Computed values

When ThSe2 [P4/nmm] is calculated with MS-B86bl (remark: doubtful: it includes the strain energy of another functional's geometry), the formation energy is -1.57 eV/atom.
We ran optB86b-vdW on MnFe2 [Immm] (remark: not the ground state; doubtful: it includes the strain energy of another functional's geometry) and found that its formation energy is 0.03 eV/atom.
We ran MS-PBEl on InSbTe2 [C2/m] and found that its formation energy is -0.11 eV/atom.
We ran DFT (LDA) on HgCd2BeMg2Se6 [Pm] (remark: doubtful: it includes the strain energy of another functional's geometry) and found that its formation energy is -0.71 eV/atom.
We ran DFT (PBEsol) on PtBa [P6_3/mmc] and found that its formation energy is -0.74 eV/atom.
We ran DFT (r2SCAN) on GaPtNb [P-62m] and found that its formation energy is -0.56 eV/atom.
When V2ScB6 [P6/mmm] (P6/mmm order with 42% unlike pairs) is calculated with OFR2, the formation energy is -0.80 eV/atom.
We ran DFT (r2SCAN) on Zn2Hg2SSe3 [R3m] and found that its formation energy is -0.51 eV/atom.
When Fe4CoAl5 [P4/mmm] is calculated with BEEF-vdW, the formation energy is -0.39 eV/atom.
When Mg2Ge2BiSb3 [C2] is calculated with DFT (r2SCAN), the formation energy is -0.09 eV/atom.
When Mg6Ca3Sb2NAs3 [P31m] is calculated with PET-MAD-S 1.6 (machine-learned potential), the formation energy is -0.98 eV/atom.
When C8H6I2N2 [Pca2_1] is calculated with MS-PBEl (remark: doubtful: it includes the strain energy of another functional's geometry), the formation energy is 0.02 eV/atom.
We ran DFT (PBEsol) on In2NiAu [P3m1] and found that its formation energy is 0.09 eV/atom.
We ran SevenNet-l3i5 (machine-learned potential) on HfSi3O8 [C2/m] and found that its formation energy is -2.72 eV/atom.
We ran WC on BaLaAlO4 [Imma] (remark: doubtful: it includes the strain energy of another functional's geometry) and found that its formation energy is -2.84 eV/atom.
When YCd2Ga2 [I4/mmm] is calculated with DFT (PBEsol), the formation energy is -0.26 eV/atom.